formula	space group	case	experiment	functional	remark	result
PbPd2O3	Cmmm	at 8 GPa	-	SCAN	-	mean density of states in a window of roughly ±0.2 eV centred on EF 0.524 states/eV per atom
ordered PdGe₀.₅Si₀.₅	No. 123	-	-	WC	-	mean density of states in a window of roughly ±0.2 eV centred on EF 0.480 states/eV per atom; mean Fermi speed 6.640 10⁵ m/s
TiIrSi₂	No. 11	+2.25% uniaxial strain along [001]	-	DFT-PBE	-	mean density of states in a window of roughly ±0.2 eV centred on EF 0.581 states/eV per atom
NiFe	C2/m	+1.5% biaxial strain in the (001) plane, other dimensions held	unstrained Fe0.5Ni0.5 (alloy, Fm-3m): ordered moment 2.54 μB (single crystal, for Fe, 300 K, disordered, neutron scattering)	DFT-PBEsol	-	mean density of states in a window of roughly ±0.2 eV centred on EF 0.869 states/eV per atom; mean Fermi speed 2.996 10⁵ m/s; spin polarisation of the electronic states near the Fermi level -61.53 %; largest atomic spin magnetic moment 2.581 μB; mean in-plane normal stress in the tension-positive convention 6.662 GPa
BaAg2Ga	R-3m	+0.5% biaxial strain in the (0001) plane	-	PBE+D4	-	mean density of states in a window of roughly ±0.2 eV centred on EF 0.569 states/eV per atom
PbSnBi₂	No. 187	-	-	DFT (LDA)	doubtful	mean density of states in a window of roughly ±0.2 eV centred on EF 0.361 states/eV per atom
TiSn₂S₃Se₃	No. 156	-2.4% biaxial strain in the (0001) plane, other dimensions held	-	vdW-DF	-	mean density of states in a window of roughly ±0.2 eV centred on EF 0.092 states/eV per atom; E(ε) − E(0) 12.20 meV per atom; mean in-plane normal stress in the tension-positive convention -3.288 GPa
rock salt ZrN	No. 225	+0.8% biaxial strain in the (001) plane	-	DFT-PBEsol	-	mean density of states in a window of roughly ±0.2 eV centred on EF 0.333 states/eV per atom; mean Fermi speed 10.14 10⁵ m/s; E(ε) − E(0) 3.046 meV per atom; mean in-plane normal stress in the tension-positive convention 5.000 GPa
La₃Zr₃In₂C₂	No. 115	-	-	DFT (LDA)	-	mean density of states in a window of roughly ±0.2 eV centred on EF 0.564 states/eV per atom
Sn2C3Si3	Cm	+2.25% uniaxial strain along [001], other dimensions held	-	SCAN	-	mean density of states in a window of roughly ±0.2 eV centred on EF 0.125 states/eV per atom
NiZnSb	No. 216	on the lattice of NiMnSb	-	DFT-PBEsol	-	mean density of states in a window of roughly ±0.2 eV centred on EF 0.361 states/eV per atom; mean Fermi speed 8.720 10⁵ m/s; largest atomic spin magnetic moment 0.000 μB
ordered Sn₀.₂Ge₀.₁Si₀.₇	No. 160	-	-	rev-vdW-DF2	-	mean density of states in a window of roughly ±0.2 eV centred on EF 0.058 states/eV per atom